Relaxed structures from a DFT study of these cases:
- (tert-butylimido)tris(dimethylamido)tantalum adsorbed on a full inhibitor layer of aniline (bound by aniline → C6H6N* + ½ H2; 2.7 per nm²) on bare W(110)
- the reaction Ta(NtBu)(NMe2)3 → C10H26N4Ta* + H* (by C-H scission; Ta(NtBu)(NMe2)3 = (tert-butylimido)tris(dimethylamido)tantalum) at a full inhibitor layer of aniline (bound by aniline → C6H6N* + ½ H2; 2.7 per nm²) on bare W(110)
- the reaction [C6H5N]H* + Ta(NtBu)(NMe2)3 → [C6H5N]Ta(NtBu)(NMe2)2* + HNMe2 (Ta(NtBu)(NMe2)3 = (tert-butylimido)tris(dimethylamido)tantalum) at a full inhibitor layer of aniline (bound by aniline → C6H6N* + ½ H2; 2.7 per nm²) on bare W(110)
- the reaction Ta(NtBu)(NMe2)3 → Ta(NtBu)(NMe2)2* + NMe2* (Ta(NtBu)(NMe2)3 = (tert-butylimido)tris(dimethylamido)tantalum) at a full inhibitor layer of aniline (bound by aniline → C6H6N* + ½ H2; 2.7 per nm²) on bare W(110)
- (tert-butylimido)tris(dimethylamido)tantalum adsorbed on a full inhibitor layer of aniline (bound by aniline → C6H6N* + ½ H2; 2.7 per nm²), less one molecule per cell, on bare W(110)
- the reaction Ta(NtBu)(NMe2)3 → C10H26N4Ta* + H* (by C-H scission; Ta(NtBu)(NMe2)3 = (tert-butylimido)tris(dimethylamido)tantalum) at a full inhibitor layer of aniline (bound by aniline → C6H6N* + ½ H2; 2.7 per nm²), less one molecule per cell, on bare W(110)
- the reaction [C6H5N]H* + Ta(NtBu)(NMe2)3 → [C6H5N]Ta(NtBu)(NMe2)2* + HNMe2 (Ta(NtBu)(NMe2)3 = (tert-butylimido)tris(dimethylamido)tantalum) at a full inhibitor layer of aniline (bound by aniline → C6H6N* + ½ H2; 2.7 per nm²), less one molecule per cell, on bare W(110)
- the reaction Ta(NtBu)(NMe2)3 → Ta(NtBu)(NMe2)2* + NMe2* (Ta(NtBu)(NMe2)3 = (tert-butylimido)tris(dimethylamido)tantalum) at a full inhibitor layer of aniline (bound by aniline → C6H6N* + ½ H2; 2.7 per nm²), less one molecule per cell, on bare W(110)

They can include metastable forms and reference structures, such as a clean host or a free molecule. Learned potentials proposed many of the starting structures, and made any amorphous part.

A slab (C28H45N7TaW84), relaxed in r2SCAN+rVV10 with the first 42 atoms held:
165
Lattice="12.9382 0 0 -5.9863 11.47 0 0 0 27.5" pbc="T T F"
W 3.862 0.273 6
W 11.586 0.819 6
W 6.373 1.365 6
W 1.159 1.912 6
W 8.883 2.458 6
W 3.669 3.004 6
W -1.545 3.55 6
W 6.179 4.096 6
W 0.965 4.643 6
W 8.69 5.189 6
W 3.476 5.735 6
W -1.738 6.281 6
W 5.986 6.827 6
W 0.772 7.374 6
W 8.497 7.92 6
W 3.283 8.466 6
W -1.931 9.012 6
W 5.793 9.558 6
W 0.579 10.104 6
W -4.635 10.651 6
W 3.09 11.197 6
W 0 0 8.235
W 7.724 0.546 8.235
W 2.51 1.092 8.235
W 10.235 1.639 8.235
W 5.021 2.185 8.235
W -0.193 2.731 8.235
W 7.531 3.277 8.235
W 2.317 3.823 8.235
W 10.042 4.37 8.235
W 4.828 4.916 8.235
W -0.386 5.462 8.235
W 7.338 6.008 8.235
W 2.124 6.554 8.235
W -3.09 7.101 8.235
W 4.635 7.647 8.235
W -0.579 8.193 8.235
W 7.145 8.739 8.235
W 1.931 9.285 8.235
W -3.283 9.832 8.235
W 4.441 10.378 8.235
W -0.772 10.924 8.235
W 3.87 0.278 10.444
W 0.757 7.399 10.443
W 3.289 8.445 10.449
W 0.59 10.104 10.433
W 3.114 11.164 10.421
W 11.59 0.839 10.459
W 6.355 1.362 10.465
W 1.151 1.923 10.534
W 8.882 2.452 10.477
W 3.639 3.013 10.483
W -1.552 3.558 10.453
W 6.205 4.081 10.474
W 0.961 4.647 10.501
W 8.69 5.174 10.466
W 3.462 5.742 10.488
W -1.748 6.297 10.464
W 6.001 6.813 10.468
W 8.495 7.914 10.486
W -1.924 9.033 10.478
W 5.809 9.549 10.514
W -4.627 10.661 10.501
W 7.85 0.519 12.598
W 10.254 1.689 12.594
W 10.016 4.357 12.614
W 4.851 4.864 12.627
W -0.438 5.53 12.584
W -3.097 7.137 12.616
W -0.618 8.247 12.645
W -3.282 9.83 12.636
W 4.412 10.407 12.58
W 2.63 1.07 12.71
W 5.031 2.158 12.658
W -0.191 2.781 12.705
W 7.519 3.262 12.72
W 7.371 5.994 12.722
W 2.066 6.557 12.664
W 4.638 7.619 12.723
W 7.105 8.73 12.701
W 1.93 9.235 12.671
W -0.687 10.935 12.707
W 12.795 0.02 12.813
W 2.273 3.91 12.873
N 6.272 2.123 14.377
N 2.676 5.557 14.426
N 0.997 3.114 14.483
C 6.61 0.72 14.555
C 4.055 5.968 14.601
C -5.1 10.372 14.61
C -3.749 11.035 14.598
C 1.007 1.71 14.699
C 0.088 9.773 14.722
C 2.461 10.52 14.684
C 8.028 0.455 14.76
C 2.281 1.026 14.829
C 5.003 4.893 14.818
C 5.837 7.662 14.845
C 1.519 9.436 14.842
C -0.386 11.159 14.842
C 6.417 5.237 14.887
C 6.85 6.595 14.925
C 4.423 7.344 14.89
C -0.238 1.059 14.994
H -0.326 5.592 14.995
H 7.874 9.339 14.967
H 3.486 10.335 15.031
C 6.661 11.118 15.041
H 10.625 3.974 15.116
H -0.59 9.015 15.132
H -2.972 10.488 15.14
H 6.053 2.612 15.246
H 8.629 1.173 15.31
H 11.855 1.657 15.317
H 0.586 3.644 15.252
H 4.638 4.008 15.323
H 7.094 4.499 15.308
H 2.135 5.518 15.289
H 6.091 8.59 15.344
H 3.728 8.001 15.399
H 2.997 1.439 15.534
H 7.772 6.816 15.452
H 1.782 8.589 15.469
H 5.816 10.611 15.487
H -1.234 11.403 15.476
H -1.355 6.61 15.989
C -0.605 5.809 16.058
C 10.538 4.231 16.192
H 9.779 5.022 16.281
H 0.285 6.192 16.56
H 10.163 3.33 16.692
N -1.118 4.645 16.731
H 3.096 3.525 16.751
H 2.707 6.034 17.213
H 0.367 0.016 17.507
H 10.851 0.5 17.541
C 3.485 3.463 17.77
H 4.551 3.708 17.758
H 1.475 1.241 18.142
H 3.37 2.434 18.119
C 0.51 0.763 18.298
N -0.548 1.755 18.279
C 2.995 5.874 18.254
H 4.059 6.106 18.344
C 11.084 1.137 18.409
Ta -0.409 3.742 18.379
H 10.29 1.887 18.487
N 1.309 4.149 18.555
C 2.712 4.427 18.678
H 9.733 4.2 18.941
H 2.426 6.567 18.876
H 0.534 0.229 19.26
H 11.024 0.508 19.309
C 10.114 4.531 19.913
N -1.377 4.439 19.974
C 3.15 4.228 20.134
H 9.775 5.567 20.051
H 4.226 4.387 20.238
H 2.912 3.215 20.462
H 9.634 3.915 20.686
H 2.633 4.934 20.786
C -0.86 4.925 21.235
H 0.226 4.851 21.248
H -1.14 5.975 21.402
H -1.257 4.343 22.078

A slab (C28H45N7TaW84), relaxed in r2SCAN+rVV10 with the first 42 atoms held:
165
Lattice="12.9382 0 0 -5.9863 11.47 0 0 0 27.5" pbc="T T F"
W 3.862 0.273 6
W 11.586 0.819 6
W 6.373 1.365 6
W 1.159 1.912 6
W 8.883 2.458 6
W 3.669 3.004 6
W -1.545 3.55 6
W 6.179 4.096 6
W 0.965 4.643 6
W 8.69 5.189 6
W 3.476 5.735 6
W -1.738 6.281 6
W 5.986 6.827 6
W 0.772 7.374 6
W 8.497 7.92 6
W 3.283 8.466 6
W -1.931 9.012 6
W 5.793 9.558 6
W 0.579 10.104 6
W -4.635 10.651 6
W 3.09 11.197 6
W 0 0 8.235
W 7.724 0.546 8.235
W 2.51 1.092 8.235
W 10.235 1.639 8.235
W 5.021 2.185 8.235
W -0.193 2.731 8.235
W 7.531 3.277 8.235
W 2.317 3.823 8.235
W 10.042 4.37 8.235
W 4.828 4.916 8.235
W -0.386 5.462 8.235
W 7.338 6.008 8.235
W 2.124 6.554 8.235
W -3.09 7.101 8.235
W 4.635 7.647 8.235
W -0.579 8.193 8.235
W 7.145 8.739 8.235
W 1.931 9.285 8.235
W -3.283 9.832 8.235
W 4.441 10.378 8.235
W -0.772 10.924 8.235
W 3.871 0.277 10.443
W 0.757 7.402 10.444
W 0.591 10.105 10.433
W 3.115 11.165 10.421
W 11.59 0.839 10.46
W 6.355 1.362 10.466
W 1.151 1.922 10.533
W 8.881 2.451 10.479
W 3.639 3.012 10.483
W -1.553 3.558 10.45
W 6.206 4.08 10.476
W 0.962 4.647 10.498
W 8.69 5.174 10.467
W 3.462 5.742 10.488
W -1.748 6.295 10.464
W 6 6.813 10.47
W 8.494 7.913 10.486
W 3.29 8.446 10.45
W -1.925 9.033 10.479
W 5.81 9.549 10.513
W -4.627 10.66 10.499
W 7.85 0.519 12.599
W 10.254 1.692 12.597
W 10.018 4.363 12.613
W 4.853 4.858 12.632
W -0.441 5.531 12.582
W -3.094 7.13 12.622
W -0.617 8.24 12.647
W -3.278 9.825 12.634
W 4.411 10.407 12.58
W 2.632 1.065 12.709
W 5.034 2.154 12.658
W -0.195 2.789 12.703
W 7.522 3.261 12.724
W 7.369 5.994 12.727
W 2.06 6.559 12.661
W 4.639 7.614 12.725
W 7.106 8.736 12.696
W 1.932 9.239 12.676
W -0.688 10.931 12.706
W 12.798 0.024 12.812
W 2.274 3.908 12.867
N 6.271 2.118 14.379
N 2.671 5.558 14.417
N 0.996 3.113 14.476
C 6.613 0.715 14.558
C 4.051 5.967 14.587
C -5.1 10.371 14.602
C -3.747 11.035 14.592
C 1.005 1.707 14.688
C 0.102 9.763 14.711
C 2.47 10.522 14.699
C 8.029 0.453 14.766
C 2.283 1.026 14.823
C 4.988 4.882 14.821
C 1.533 9.434 14.846
C -0.382 11.148 14.839
C 6.402 5.22 14.892
C 6.845 6.574 14.932
C 4.424 7.341 14.89
C 5.84 7.645 14.853
C -0.236 1.055 14.997
H 7.874 9.336 14.953
H 3.495 10.34 15.046
C 6.664 11.116 15.041
H -0.574 8.997 15.111
H -2.971 10.488 15.136
H 6.034 2.601 15.247
H -0.226 5.723 15.184
H 8.63 1.179 15.306
H 11.855 1.655 15.311
H 0.603 3.64 15.257
H -2.077 4.002 15.307
H 4.611 4.011 15.345
H 7.076 4.477 15.307
H 2.131 5.515 15.28
H 6.1 8.572 15.349
H 7.773 6.787 15.449
H 3.732 7.997 15.404
H 2.992 1.438 15.536
H 1.795 8.581 15.465
H 5.819 10.605 15.484
H -1.225 11.382 15.482
C -0.4 5.843 16.277
C -2.109 4.167 16.4
H -1.173 6.621 16.357
H 10.04 4.908 16.596
H 0.52 6.214 16.733
H 10.528 3.217 16.857
N -0.819 4.611 16.904
H 3.604 3.208 17.116
H 3.136 5.735 17.059
H -5.213 11.458 17.376
H 11.25 0.42 17.612
H 1.902 1.209 17.984
C 3.93 3.359 18.148
H 4.987 3.639 18.145
C 3.346 5.8 18.127
C 0.959 0.705 18.186
H 4.392 6.094 18.242
N -0.116 1.673 18.282
C 11.54 1.025 18.484
Ta -0.022 3.656 18.482
H 2.711 6.574 18.562
H 10.743 1.756 18.656
H 3.82 2.416 18.686
N 1.688 4.107 18.654
C 3.074 4.451 18.803
H 1.06 0.133 19.121
H 10.119 4.072 19.135
H 11.56 0.36 19.36
N -0.968 4.216 20.142
C 10.522 4.309 20.125
C 3.423 4.552 20.292
H 4.487 4.763 20.424
H -2.752 5.325 20.373
H 3.187 3.616 20.801
H 10.062 3.619 20.847
H 2.853 5.357 20.76
H 0.661 4.519 21.415
C -0.424 4.6 21.427
H -0.694 5.634 21.682
H -0.81 3.954 22.229

A slab (C28H45N7TaW84), relaxed in r2SCAN+rVV10 with the first 42 atoms held:
165
Lattice="12.9382 0 0 -5.9863 11.47 0 0 0 27.5" pbc="T T F"
W 3.862 0.273 6
W 11.586 0.819 6
W 6.373 1.365 6
W 1.159 1.912 6
W 8.883 2.458 6
W 3.669 3.004 6
W -1.545 3.55 6
W 6.179 4.096 6
W 0.965 4.643 6
W 8.69 5.189 6
W 3.476 5.735 6
W -1.738 6.281 6
W 5.986 6.827 6
W 0.772 7.374 6
W 8.497 7.92 6
W 3.283 8.466 6
W -1.931 9.012 6
W 5.793 9.558 6
W 0.579 10.104 6
W -4.635 10.651 6
W 3.09 11.197 6
W 0 0 8.235
W 7.724 0.546 8.235
W 2.51 1.092 8.235
W 10.235 1.639 8.235
W 5.021 2.185 8.235
W -0.193 2.731 8.235
W 7.531 3.277 8.235
W 2.317 3.823 8.235
W 10.042 4.37 8.235
W 4.828 4.916 8.235
W -0.386 5.462 8.235
W 7.338 6.008 8.235
W 2.124 6.554 8.235
W -3.09 7.101 8.235
W 4.635 7.647 8.235
W -0.579 8.193 8.235
W 7.145 8.739 8.235
W 1.931 9.285 8.235
W -3.283 9.832 8.235
W 4.441 10.378 8.235
W -0.772 10.924 8.235
W 11.602 0.839 10.43
W 3.279 8.44 10.44
W 0.589 10.1 10.441
W 3.116 11.173 10.422
W 3.872 0.267 10.45
W 6.369 1.378 10.481
W 1.162 1.929 10.485
W 8.883 2.473 10.483
W 3.656 3.01 10.48
W -1.553 3.589 10.451
W 6.203 4.078 10.462
W 0.969 4.646 10.493
W 8.68 5.164 10.49
W 3.456 5.741 10.494
W -1.756 6.289 10.473
W 5.994 6.815 10.479
W 0.749 7.387 10.466
W 8.484 7.919 10.483
W -1.918 9.029 10.469
W 5.795 9.543 10.499
W -4.627 10.643 10.48
W 10.299 1.653 12.523
W 7.854 0.527 12.619
W -0.178 2.82 12.647
W 4.862 4.831 12.626
W -3.105 7.116 12.616
W 1.941 9.245 12.641
W 4.412 10.377 12.563
W 12.863 0.084 12.651
W 2.613 1.066 12.678
W 5.062 2.152 12.671
W 10.043 4.401 12.728
W -0.476 5.54 12.725
W 7.333 6.028 12.692
W 2.041 6.541 12.696
W 4.616 7.625 12.719
W -0.626 8.222 12.672
W -3.342 9.813 12.681
W -0.695 10.923 12.701
W 2.279 3.844 12.817
W 7.119 8.765 12.78
W 7.587 3.218 12.872
N 6.169 2.075 14.448
N 1.02 2.796 14.393
N 2.616 5.491 14.426
C 6.505 0.67 14.544
H 10.161 1.516 14.517
N 9.271 3.533 14.546
C 1.134 1.37 14.579
C 3.983 5.919 14.595
C 0.074 9.728 14.621
C 6.327 5.159 14.733
C -4.725 9.935 14.74
C 2.413 10.534 14.691
C -3.495 10.776 14.714
C 7.916 0.432 14.766
C -0.057 0.597 14.839
C 2.431 0.78 14.834
C 4.908 4.833 14.787
C 5.775 7.594 14.834
C 1.511 9.423 14.777
C -0.453 11.091 14.823
C 6.785 6.529 14.857
C 4.361 7.291 14.874
C 6.944 10.652 14.854
H -0.58 8.934 15.013
H 3.44 10.38 15.047
C 10.134 2.485 15.085
H 12.003 1.089 15.218
H 11.144 2.877 15.237
H 0.685 3.343 15.199
H 6.963 4.404 15.168
H 5.912 2.509 15.336
H 4.554 3.969 15.341
H 2.129 5.267 15.294
H -2.576 8.008 15.26
H 3.669 7.971 15.347
H 6.092 10.165 15.307
H -2.684 10.314 15.264
H 8.417 1.155 15.383
H 8.802 5.399 15.41
H 6.053 8.479 15.386
H 1.763 8.563 15.38
H -4.637 9.06 15.376
H 3.119 1.3 15.494
H 7.616 6.714 15.524
H -1.268 11.302 15.503
C 9.102 4.406 15.714
Ta -0.311 6.125 15.801
H 9.771 2.123 16.062
H 10.059 4.499 16.224
H -3.862 7.413 16.326
C -2.807 7.71 16.292
H 8.382 3.979 16.43
H 2.411 3.132 16.484
N 0.208 4.616 16.636
N -1.976 6.614 16.733
H 0.201 1.829 16.923
H 2.67 6.364 16.908
N 0.832 7.418 16.865
H -2.709 8.589 16.948
H 2.791 8.09 17.247
H -0.721 8.819 17.226
C 2.166 7.197 17.39
H 0.911 9.457 17.399
C 2.23 3.512 17.49
H 2.822 4.417 17.631
C 0.281 8.57 17.562
C 0.734 3.791 17.713
C -0.023 2.46 17.78
H -1.101 2.641 17.812
H 9.424 5.982 18.017
C -2.427 6.139 18.027
H 2.583 2.765 18.206
H -1.943 5.202 18.279
H 2.142 7.008 18.473
H 0.245 8.382 18.645
H 0.262 1.913 18.683
H -2.208 6.874 18.814
H 0.879 5.535 19.012
C 0.566 4.494 19.071
H -0.47 4.466 19.405
H 1.171 3.986 19.826

A slab (C28H45N7TaW84), relaxed in r2SCAN+rVV10 with the first 42 atoms held:
165
Lattice="12.9382 0 0 -5.9863 11.47 0 0 0 27.5" pbc="T T F"
W 3.862 0.273 6
W 11.586 0.819 6
W 6.373 1.365 6
W 1.159 1.912 6
W 8.883 2.458 6
W 3.669 3.004 6
W -1.545 3.55 6
W 6.179 4.096 6
W 0.965 4.643 6
W 8.69 5.189 6
W 3.476 5.735 6
W -1.738 6.281 6
W 5.986 6.827 6
W 0.772 7.374 6
W 8.497 7.92 6
W 3.283 8.466 6
W -1.931 9.012 6
W 5.793 9.558 6
W 0.579 10.104 6
W -4.635 10.651 6
W 3.09 11.197 6
W 0 0 8.235
W 7.724 0.546 8.235
W 2.51 1.092 8.235
W 10.235 1.639 8.235
W 5.021 2.185 8.235
W -0.193 2.731 8.235
W 7.531 3.277 8.235
W 2.317 3.823 8.235
W 10.042 4.37 8.235
W 4.828 4.916 8.235
W -0.386 5.462 8.235
W 7.338 6.008 8.235
W 2.124 6.554 8.235
W -3.09 7.101 8.235
W 4.635 7.647 8.235
W -0.579 8.193 8.235
W 7.145 8.739 8.235
W 1.931 9.285 8.235
W -3.283 9.832 8.235
W 4.441 10.378 8.235
W -0.772 10.924 8.235
W 3.876 0.274 10.438
W 11.597 0.835 10.45
W 3.272 8.442 10.448
W 0.586 10.105 10.442
W 3.105 11.182 10.421
W 6.366 1.382 10.487
W 1.148 1.904 10.497
W 8.886 2.468 10.499
W 3.666 3.017 10.459
W -1.538 3.556 10.454
W 6.192 4.082 10.478
W 0.964 4.649 10.473
W 8.686 5.161 10.474
W 3.468 5.751 10.484
W -1.748 6.277 10.473
W 5.989 6.811 10.48
W 0.763 7.387 10.473
W 8.497 7.916 10.465
W -1.923 9.029 10.483
W 5.802 9.552 10.505
W -4.631 10.646 10.501
W 10.288 1.649 12.552
W 2.327 3.832 12.647
W -0.429 5.501 12.583
W 7.292 6.028 12.631
W -3.101 7.138 12.606
W 1.903 9.263 12.64
W -3.31 9.808 12.643
W 4.407 10.424 12.571
W 7.84 0.531 12.658
W 2.621 1.039 12.672
W 5.042 2.207 12.672
W -0.125 2.735 12.695
W 10.04 4.386 12.697
W 4.794 4.91 12.717
W 2.051 6.521 12.745
W 4.559 7.711 12.679
W -0.651 8.231 12.668
W -0.712 10.944 12.698
W 7.593 3.246 12.84
W 7.098 8.675 12.773
W 6.819 11.444 12.796
N 6.133 2.108 14.448
N 1.227 3.22 14.434
C 6.436 0.69 14.56
N 9.192 3.813 14.586
C -3.696 11.084 14.609
C 1.221 1.825 14.698
H 9.998 1.818 14.733
C 6.263 5.559 14.658
C 6.78 6.957 14.739
C -0.076 9.747 14.669
C -5.041 10.455 14.709
C 2.287 10.492 14.721
C 7.84 0.408 14.802
C 2.427 1.067 14.834
C 4.83 5.253 14.849
C 3.934 6.387 14.773
C 5.783 8.032 14.757
C 1.355 9.397 14.789
C -0.548 11.13 14.839
C -0.074 1.22 14.869
H 2.388 5.159 14.886
C 4.383 7.729 14.9
N 2.54 6.171 15.008
C 6.751 11.276 15.023
H 0.746 3.787 15.129
H 8.847 5.824 15.128
H -0.776 8.993 15.054
H 7.911 9.459 15.143
H 3.3 10.322 15.095
H -2.911 10.483 15.07
H -0.875 1.847 15.224
H 6.887 4.833 15.16
H 5.923 2.581 15.327
C 9.872 2.754 15.31
H 3.71 8.459 15.325
H 6.056 8.95 15.261
H 8.367 1.087 15.447
H 3.247 1.476 15.412
H 7.613 7.109 15.421
H 1.624 8.539 15.392
H 5.885 10.865 15.526
H -1.39 11.366 15.478
H 10.861 3.108 15.625
H 4.559 4.482 15.565
C 9.106 4.881 15.595
H -1.068 5.926 15.694
H 10.081 5.01 16.073
H -0.103 7.325 16.065
H 9.325 2.466 16.223
H 8.389 4.635 16.393
C -0.624 6.478 16.533
H 4.265 2.993 16.946
Ta 2.108 6.393 17.07
H -0.729 3.838 17.203
H -1.425 6.888 17.164
N 0.313 5.664 17.292
H 5.807 5.017 17.418
H 1.56 10.134 17.508
H 0.379 8.842 17.717
N 2.393 8.218 17.817
H 3.964 9.619 17.788
C -0.278 4.518 17.939
N 3.19 5.266 17.907
C 3.993 2.982 18.004
H 2.969 2.609 18.077
H 4.458 7.944 18.085
C 1.353 9.204 18.053
C 3.683 8.682 18.292
H 4.657 2.288 18.525
H 0.487 3.974 18.491
C 5.528 4.918 18.469
C 4.093 4.392 18.6
H -1.073 4.822 18.632
H 5.614 5.901 18.937
H 6.232 4.241 18.96
H 1.275 9.441 19.122
H 3.667 8.879 19.374
C 3.696 4.349 20.081
H 2.676 3.975 20.189
H 3.741 5.351 20.511
H 4.368 3.695 20.643

A slab (C28H45N7TaW84), relaxed in r2SCAN+rVV10 with the first 42 atoms held:
165
Lattice="12.9382 0 0 -5.9863 11.47 0 0 0 27.5" pbc="T T F"
W 3.862 0.273 6
W 11.586 0.819 6
W 6.373 1.365 6
W 1.159 1.912 6
W 8.883 2.458 6
W 3.669 3.004 6
W -1.545 3.55 6
W 6.179 4.096 6
W 0.965 4.643 6
W 8.69 5.189 6
W 3.476 5.735 6
W -1.738 6.281 6
W 5.986 6.827 6
W 0.772 7.374 6
W 8.497 7.92 6
W 3.283 8.466 6
W -1.931 9.012 6
W 5.793 9.558 6
W 0.579 10.104 6
W -4.635 10.651 6
W 3.09 11.197 6
W 0 0 8.235
W 7.724 0.546 8.235
W 2.51 1.092 8.235
W 10.235 1.639 8.235
W 5.021 2.185 8.235
W -0.193 2.731 8.235
W 7.531 3.277 8.235
W 2.317 3.823 8.235
W 10.042 4.37 8.235
W 4.828 4.916 8.235
W -0.386 5.462 8.235
W 7.338 6.008 8.235
W 2.124 6.554 8.235
W -3.09 7.101 8.235
W 4.635 7.647 8.235
W -0.579 8.193 8.235
W 7.145 8.739 8.235
W 1.931 9.285 8.235
W -3.283 9.832 8.235
W 4.441 10.378 8.235
W -0.772 10.924 8.235
W 3.87 0.276 10.443
W 3.292 8.448 10.447
W 0.591 10.105 10.427
W 3.121 11.165 10.413
W 11.59 0.832 10.462
W 6.35 1.366 10.455
W 1.152 1.918 10.524
W 8.887 2.457 10.466
W 3.64 3.015 10.484
W -1.547 3.572 10.473
W 6.203 4.085 10.465
W 0.958 4.651 10.514
W 8.694 5.187 10.465
W 3.458 5.745 10.486
W -1.75 6.294 10.479
W 6.003 6.817 10.467
W 0.751 7.382 10.455
W 8.493 7.921 10.482
W -1.925 9.031 10.477
W 5.814 9.548 10.517
W -4.626 10.661 10.503
W 7.842 0.532 12.545
W 10.242 1.671 12.613
W 5.04 2.159 12.649
W 4.85 4.865 12.633
W 2.068 6.574 12.649
W -3.064 7.154 12.648
W -0.578 8.282 12.619
W -3.261 9.832 12.637
W 4.421 10.42 12.586
W 2.633 1.077 12.707
W -0.171 2.762 12.671
W 7.519 3.285 12.695
W 9.978 4.354 12.658
W -0.454 5.538 12.726
W 7.348 5.998 12.695
W 4.641 7.62 12.729
W 7.102 8.734 12.699
W 1.938 9.245 12.673
W -0.682 10.945 12.714
W 2.269 3.912 12.839
W 6.837 11.458 12.829
H 11.022 2.996 13.724
N 6.344 2.199 14.347
N 1.014 3.084 14.433
N 2.661 5.585 14.417
C -2.22 5.695 14.376
C 6.699 0.811 14.542
C 4.046 5.985 14.579
C 2.519 10.573 14.625
C -3.672 11.031 14.606
C 8.116 0.52 14.695
C 1.052 1.686 14.687
H 10.023 4.839 14.717
C -5.015 10.348 14.651
C 2.34 1.029 14.83
C 4.967 4.886 14.815
C 6.388 5.201 14.845
H -2.741 6.623 14.751
C 5.873 7.638 14.819
C 0.129 9.895 14.792
C 6.866 6.548 14.892
C 4.446 7.354 14.886
C 1.554 9.517 14.852
C -0.307 11.279 14.855
C -0.169 1.011 15.027
N -0.898 5.531 15.042
H 0.4 7.222 14.957
H 7.973 9.313 14.997
H 3.548 10.374 14.964
H -2.881 10.504 15.147
C 6.756 11.08 15.105
H 8.777 1.233 15.177
H 6.071 2.678 15.206
H 0.609 3.674 15.16
H 7.05 4.443 15.243
H -0.564 9.197 15.249
H 11.892 1.596 15.278
H 2.132 5.537 15.288
H 6.152 8.556 15.323
H 4.585 4.024 15.356
H 3.773 8.018 15.418
H 4.829 0.089 15.47
H 3.049 1.459 15.535
H 7.773 6.733 15.459
H 1.831 8.697 15.509
H 5.908 10.565 15.538
C -0.329 6.769 15.632
H -1.121 7.478 15.871
H 8.26 2.627 16.431
H -3.577 8.019 16.444
H 0.198 6.533 16.571
H 8.553 4.348 16.707
H 10.113 1.007 16.931
Ta -1.491 4.673 16.937
H 0.501 2.55 17.002
N 10.217 3.114 17.067
C 8.78 3.347 17.073
H -2.197 8.73 17.296
C -3.187 8.289 17.429
H 1.931 3.456 17.498
H 11.603 1.628 17.649
C 10.528 1.791 17.58
N -2.341 6.015 17.725
H 7.878 6.311 17.697
C 0.916 3.169 17.803
H -3.843 9.05 17.858
H 8.371 3.256 18.09
N 0.088 4.337 18.069
C -3.12 7.057 18.344
H 10.098 1.652 18.581
C 8.397 6.554 18.625
H 0.994 2.534 18.695
H 1.623 5.498 18.927
H 7.819 7.323 19.144
C 0.619 5.122 19.166
H 8.43 5.66 19.249
H -0.034 5.967 19.37
H -1.446 7.839 19.481
C -2.45 7.452 19.666
H 0.704 4.514 20.076
H -3.03 8.227 20.171
H -2.375 6.586 20.326
